r2SCAN+DMFT at 600 K with a fixed double counting gives τ-MnAl (P4/mmm, No. 123) (double counting: fixed, kelvin: 600, wavelength: 633) a paramagnet's gap in DMFT's optics of 0.0 eV and a reflectance at 633 nm by DMFT of 52 %.

r2SCAN+DMFT at 600 K with a fixed double counting predicts that Co3RuAl4 (R-3m, No. 166) (double counting: fixed, kelvin: 600, wavelength: 633) has a paramagnet's gap in DMFT's optics of 0.0 eV, a reflectance at 633 nm by DMFT of 53 %, an absorption coefficient at 633 nm by DMFT of 60.3 per μm, a weight of the conductivity under 0.5 eV by DMFT, as a share of the bands' of 89 %, a solar absorptance of a metal's flat surface by DMFT of 46 % and a daylight transmittance of a metal's 10 nm film by DMFT of 30 %.

r2SCAN+DMFT at 600 K with a fixed double counting gives Ta2MnAl3 (R-3m) (double counting: fixed, kelvin: 600, wavelength: 633) a paramagnet's gap in DMFT's optics of 0.0 eV, a reflectance at 633 nm by DMFT of 55 %, an absorption coefficient at 633 nm by DMFT of 65.0 per μm, a weight of the conductivity under 0.5 eV by DMFT, as a share of the bands' of 77 %, a solar absorptance of a metal's flat surface by DMFT of 44 % and a daylight transmittance of a metal's 10 nm film by DMFT of 22 %.